Simulation summary

amorphous In2O3, In atom (bonded to 5 O at 2.08 to 2.21 Å) (the highest in coupling of 3 such), defect-free, quenched sample 1 / r2SCAN (remark: such values missed their lab check, which had only other elements; a learned potential made the glass) / ¹¹⁵In NMR quadrupolar coupling parameter C_Q: 183 MHz / η_Q: 0.79
isolated neutral S–Tl diatomic system, ΔE = E_pair − ΣE_atom, lowest electronic state identified / scalar-relativistic r2SCAN (remark: not checked against measurements) / two-body interaction energy at 0.3 Å separation: 7621.1 eV / two-body interaction energy at 0.35 Å separation: 5144.2 eV / two-body interaction energy at 0.4 Å separation: 3583.0 eV / two-body interaction energy at 0.45 Å separation: 2550.2 eV / two-body interaction energy at 0.5 Å separation: 1856.8 eV / two-body interaction energy at 0.6 Å separation: 1051.3 eV
cobalt monosilicide (space group No. 198), randomly distributed substitutional B on Si sites, 3.1 defects per 100 lattice sites, i.e. 6% of the Si sublattice / PBEsol / typical d_NN(B–B): 3.59 angstrom / typical d_NN(B→Si): 2.62 angstrom / typical d_NN(B→Co): 2.16 angstrom / typical d_NN(Si–Si): 2.69 angstrom / typical d_NN(Si→Co): 2.28 angstrom / typical d_NN(Co–Co): 2.67 angstrom
a-In–Ga–Zn–O with cation ratio In:Ga:Zn = 4:1:1, O atom (bonded to 3 In and 1 Zn; 2.88 Å from the defect) at interstitial H (charge +1; as a hydroxyl; nearest metals Zn at 2.2 Å, Zn at 2.3 Å, In at 2.7 Å, In at 2.7 Å and In at 2.8 Å) / r2SCAN (remark: such values missed their lab check; a learned potential made the glass; includes a lasting rearrangement of the glass; the sign means little, as η is near 1) / electric quadrupole coupling constant C_Q of the O-17 nucleus: 2.01 MHz / η_Q: 1
gas-phase dissociation Mo(CO)3(PMe3) → Mo(CO)2(PMe3) + CO / PBE0-D3(BJ)//ωB97X-D3(BJ) (remark: not checked against measurements) / bond dissociation energy (BDE) at 0 K: 2.04 eV
unsupported single-layer h-BN containing one B monovacancy (V_B) with a single Se atom on it, at the penetration transition state / RPBE-D3(0) on r2SCAN+rVV10 geometries / total magnetization: 1 Bohr magnetons
gaseous CoO(OH)2, name: dihydroxooxocobalt / B2GP-PLYP-D3(BJ)//ωB97X-D3(BJ) / spin-state splitting E_sextet − E_quartet (no ZPE): 0.32 eV
a-In–Ga–Zn–O with cation ratio In:Ga:Zn = 1:3:6, Ga atom (neighbours O at 1.84, 1.86 and 1.90 Å; nearest metal Zn at 2.68 Å; 3.86 Å from the defect) with the most spin in its sphere at an O vacancy holding one H (charge 0; as H on metal; the missing O was bonded to 1 Ga and 3 Zn; nearest metals Ga at 1.8 Å, Zn at 2.0 Å, Zn at 2.0 Å, Zn at 2.6 Å and In at 3.3 Å) / HSE06 on r2SCAN geometries (remark: a learned potential made the glass; this form is never the stable one in HSE06) / spin-up minus spin-down s-electron count in the atomic PAW sphere: 0.117 electrons / p-orbital spin population in the atom's PAW sphere: 0.116 electrons / local d spin magnetization in the PAW sphere: 0.011 electrons
fcc Cu(111) roughened by a compact island of about half a monolayer of its own atoms, lateral cell area of 89 Å² / r2SCAN (remark: not checked against measurements) / share of surface-reflected electrons that conserve k∥: 0.34 / interband reflection fraction for electrons: 0.00
Si4O5N2-covered Si(001), Si atom (bonded to 1 O at 1.64 Å and 3 Si at 2.30 to 2.38 Å; 3.7 Å from the defect's centre; 2.4 Å into the Si from the interface) at an N vacancy (charge +1; 1.0 Å into the amorphous Si4O5N2 from the interface) in a stack / r2SCAN ΔSCF on HSE06 geometries (remark: atoms' shifts narrowly missed their lab check; one small model of the interface; atoms move off their sites; the frozen core made Si's shifts 12% too large in test molecules) / silicon 2p core-electron binding energy relative to its average inside the Si with the defect absent: 1.05 eV
amorphous phase of InGaZnO4 (270 K/ps quench), O atom (neighbours Ga at 1.86 Å (which has 4 O), Zn at 1.95 Å (4 O), Zn at 2.06 Å (4 O), Ga at 2.20 Å (4 O); 2.41 Å from the defect) at interstitial H (charge -1; as H on metal; nearest metals Ga at 1.6 Å, Zn at 2.3 Å, Zn at 2.5 Å, In at 3.1 Å and Ga at 3.1 Å) / LAK on r2SCAN geometries (remark: such values missed their lab check; a learned potential made the glass; usually not the lowest form at this charge) / electric quadrupole coupling constant C_Q of the O-17 nucleus: -3.70 MHz / η_Q: 0.50
Ir(111), with a quarter layer of O in fcc hollows (2×2), surface Ir atom (bonded to H and 9 Ir; 1.2 Å below the adsorbate-free surface's top heavy atom) beside reacted SiH4 (split into SiH2 (on Ir and O) and 2 × H (on Ir)), coverage 0.98 per nm² / r2SCAN+rVV10 (remark: other products may be lower) / iridium–hydrogen bond length: 1.85 angstrom / Ir-Ir bond length (min): 2.67 angstrom / upper end of the Ir–Ir bond-length range: 2.78 angstrom
a-SiO2 (4.1 OH/nm²), reaction O-H* + MoOF4 → O-MoOF3* + HF at a full inhibitor layer of bis(dimethylamino)dimethylsilane (bound by SiMe2(NMe2)2 + H* → SiC4H12N* + C2H7N; 2.1 per nm²), 1.45 nm² surface unit cell / r2SCAN+rVV10 (remark: one patch of a glass that a learned potential made; the slab has a lower form) / r‡(H–F) for the reacting atoms: 1.42 angstrom / r‡(Mo–O) for the reacting atoms: 2.03 angstrom / smallest of 3 reacting O–H interatomic distances at the saddle point: 1.05 angstrom / reacting oxygen–hydrogen distance at the transition state, longest of 3: 1.41 angstrom / r‡(Mo–F) for the reacting atoms: 2.08 angstrom
one Pd atom on free-standing monolayer 1T-PtS2 with two S vacancies, one in each face and as close as they can be, at the transition state for passing through / r2SCAN+rVV10 / distance from the sheet's mid-plane: 0.58 angstrom / electrons lost by Pd according to Bader charge analysis: 0.30 e / Hirshfeld moment on Pd: 0.00 Bohr magnetons / total magnetisation: 0 Bohr magnetons / shortest Pd-S distance: 2.28 angstrom / shortest Pd-Pt distance: 2.53 angstrom
Fe(OH)2 + O⁺ + 2e⁻ channel in the electron ionization of gas-phase FeO(OH)2 / CCSD(T)//ωB97X-D3(BJ) (remark: not checked against measurements; a large triples correction) / 0 K thermochemical threshold energy: 16.52 eV
gas-phase reaction [Zr(OMe)4]2 → 2 Zr(OMe)4 / a collision-limit estimate on ωB97M-V//PBE0-D3(BJ) (remark: not checked against measurements) / upper-bound log10 k(p→∞) at 200 °C, with k in s⁻¹: 2.7 / upper-bound log10 k(p→∞) at 300 °C, with k in s⁻¹: 5.3 / upper-bound log10 k(p→∞) at 400 °C, with k in s⁻¹: 7.1
antipolar Pbca ZrO2 co-doped with 6.25% La and 6.25% Al on the cation sublattice and charge-compensated by 3.12% vacancies on the O sublattice, fully relaxed, single Zr28La2Al2O62 SQS / r2SCAN+rVV10 (remark: not checked against measurements; the polar phase is strongly distorted) / relative energy with respect to the ferroelectric Pca2_1 phase: -8.1 meV per formula unit
splitting of the Si–Si linkage in Si(SiH3)(OH)2-SiH3 (a molecular model of silicon) by the combined action of HF and H3O⁺ in water, reactants plus 3 explicit H2O, preformed etchant complex conc. 1 M, associative mechanism / r2SCAN-D4/SMD//B3LYP-D4 (remark: this method missed its lab check; the change with temperature is unreliable) / log10 of the Eyring rate constant per bond (s⁻¹) at 80 °C and 1 M preassociated etchant: -2.3
gaseous Os(OH), name: hydroxoosmium / ωB97M-V//ωB97X-D3(BJ) / Os 6s contribution to the hole orbital after ionisation without geometry relaxation: 69 % / Os 5d contribution to the hole orbital after ionisation without geometry relaxation: 29 % / rms radius of the orbital vacated by ionization without geometry relaxation: 1.6 angstrom
CH3C* → CH3* + C* on Co(0001) / harmonic transition-state theory on RPBE//rev-vdW-DF2 / log10 of the forward rate coefficient in s⁻¹ at 200 °C: -7.2 / log10 of the forward rate coefficient in s⁻¹ at 300 °C: -3.7 / log10 of the forward rate coefficient in s⁻¹ at 400 °C: -1.2 / log10 k_b (s⁻¹ per site, unit coverages) at 300 °C: 5.7
silver (space group No. 225), freestanding (111) thin film (t = 1.19 nm), 5 ML thick / r2SCAN / g(E_F), electronic density of states per atom at the Fermi level: 0.282 states/(eV atom)
one Ta atom on free-standing monolayer InSe with one Se vacancy in the upper face / r2SCAN+rVV10 (remark: this method missed its lab check; may not be converged) / transition-state energy for penetration relative to the free atom: -4.06 eV / energy of the penetration transition state referenced to bulk Ta: 4.25 eV / energy relative to an adatom on the pristine sheet at the transition state for passing through: 0.47 eV
Y-doped layered hexagonal GaN (16.7% of cation sites, layers held flat), ε_xx = ε_yy = -1% referred to the wurtzite phase's (0001) plane, one SQS realization, Ga40Y8N48 / LDA (remark: not checked against measurements) / a-axis lattice constant: 3.225 angstrom / unit-cell parameter c: 5.235 angstrom
Langmuir–Hinshelwood step AlF(a) + H(a) → Al(a) + HF(a) on the Al-terminated (100) face of RuAl / r2SCAN+rVV10//rev-vdW-DF2 (remark: this method puts whole depositions too far uphill) / reaction energy with each species adsorbed separately: 1.92 eV